First-principles data

| Compound | Space group | Functional | Result | experimental value |
|---|---|---|---|---|
| Ru7TaTi6 | R-3 | r²SCAN | ρ_calc 9.54 g/cm3; E_hull (compound itself excluded from the hull) -1 meV/atom; atomisation energy per atom 6.51 eV per atom; electronic DOS g(E_F) 0.25 per eV per atom | - |
| Ta3B4As2 | Immm | r²SCAN | ρ_calc 10.46 g/cm3; E_hull (compound itself excluded from the hull) 170 meV/atom; atomisation energy per atom 6.51 eV per atom; electronic DOS g(E_F) 0.33 per eV per atom | - |
| SrBeI4 | P21/c | r2SCAN+rVV10 | ρ_calc 4.57 g/cm3; E_hull (compound itself excluded from the hull) 11 meV/atom; atomisation energy per atom 3.23 eV per atom | - |
| Nb9Mo2C9 | P-1 | r²SCAN | ρ_calc 7.79 g/cm3; E_hull (compound itself excluded from the hull) 28 meV/atom; atomisation energy per atom 7.46 eV per atom; electronic DOS g(E_F) 0.33 per eV per atom | - |
| In2KCsF6 | P2_1/m | r2SCAN+rVV10 | ρ_calc 4.42 g/cm3; E_hull (compound itself excluded from the hull) 48 meV/atom; atomisation energy per atom 4.00 eV per atom | - |
| Cs3BiS3 | P213 | r2SCAN+rVV10 | ρ_calc 4.38 g/cm3; E_hull (compound itself excluded from the hull) -79 meV/atom; atomisation energy per atom 3.18 eV per atom | - |
| NiMgSi | P4/nmm | r²SCAN | ρ_calc 4.15 g/cm3; E_hull (compound itself excluded from the hull) 47 meV/atom; atomisation energy per atom 4.06 eV per atom; electronic DOS g(E_F) 0.49 per eV per atom | - |
| BiNiLi | P6_3/mmc | r2SCAN+rVV10 | ρ_calc 9.05 g/cm3; atomisation energy per atom 3.19 eV per atom; electronic DOS g(E_F) 0.405 per eV per atom | - |
| CsAg2VSeS3 | Pna21 | r2SCAN+rVV10 | ρ_calc 4.43 g/cm3; atomisation energy per atom 3.79 eV per atom | - |
| AlGa2Zr | I-4m2 | r²SCAN | ρ_calc 6.20 g/cm3; atomisation energy per atom 4.27 eV per atom; electronic DOS g(E_F) 0.268 per eV per atom | - |
| ZrSe5 | Cmcm | rev-vdW-DF2 | ρ_calc 5.13 g/cm3; E_hull (compound itself excluded from the hull) 20 meV/atom; electronic DOS g(E_F) 0.01 per eV per atom | - |
| LaO | Cm | r2SCAN+rVV10 | ρ_calc 7.19 g/cm3; E_hull (compound itself excluded from the hull) 49 meV/atom; atomisation energy per atom 6.62 eV per atom; electronic DOS g(E_F) 0.47 per eV per atom | - |
| Ba4SiTeSe | I2_12_12_1 | r2SCAN+rVV10 | ρ_calc 5.01 g/cm3; E_hull (compound itself excluded from the hull) 36 meV/atom; atomisation energy per atom 4.16 eV per atom | - |
| Nb5Bi2Na7O21 | R3 | r²SCAN | ρ_calc 5.36 g/cm3; E_hull (compound itself excluded from the hull) 24 meV/atom; atomisation energy per atom 5.27 eV per atom | - |
| fluorite-type MnF2 | - | r2SCAN+U | ρ_calc 4.46 g/cm3; E_hull (compound itself excluded from the hull) 27 meV/atom | MnF2 (P42/mnm): density = 3.98 g/cm³ (given as specific gravity) |
| VLiK2O4 | Cmc2_1 | r²SCAN | ρ_calc 2.69 g/cm3; E_hull (compound itself excluded from the hull) 10 meV/atom; atomisation energy per atom 4.85 eV per atom | - |
| Fe8VO3(PO4)(P2O7)3 | P1 | r2SCAN+U | ρ_calc 3.85 g/cm3; E_hull (compound itself excluded from the hull) 20 meV/atom | - |
| AlAg2Zr2Li | P4/mmm | r²SCAN | ρ_calc 6.63 g/cm3; E_hull (compound itself excluded from the hull) 57 meV/atom; atomisation energy per atom 3.94 eV per atom; electronic DOS g(E_F) 0.81 per eV per atom | - |
| Mn16CoNi3Bi8 | P422 | r²SCAN | ρ_calc 8.62 g/cm3; E_hull (compound itself excluded from the hull) 31 meV/atom; atomisation energy per atom 3.25 eV per atom; electronic DOS g(E_F) 0.24 per eV per atom | - |
| Zr2CuAs | P21/m | r²SCAN | ρ_calc 7.39 g/cm3; E_hull (compound itself excluded from the hull) 18 meV/atom; atomisation energy per atom 5.35 eV per atom; electronic DOS g(E_F) 0.66 per eV per atom | - |
| Si2P2H7 | P-1 | r²SCAN | ρ_calc 1.21 g/cm3; E_hull (compound itself excluded from the hull) 56 meV/atom; atomisation energy per atom 2.97 eV per atom | - |
| Ba2PdH4 | Pnma | r2SCAN+rVV10 | ρ_calc 5.22 g/cm3; atomisation energy per atom 3.20 eV per atom | - |
| Mo6Li2Se3S3 | P-3 | r2SCAN+rVV10 | ρ_calc 5.62 g/cm3; E_hull (compound itself excluded from the hull) 84 meV/atom; atomisation energy per atom 4.78 eV per atom | - |
| ZrHfAs2 | P-6m2 | r²SCAN | ρ_calc 8.65 g/cm3; E_hull (compound itself excluded from the hull) 0 meV/atom; atomisation energy per atom 5.69 eV per atom; electronic DOS g(E_F) 0.31 per eV per atom | - |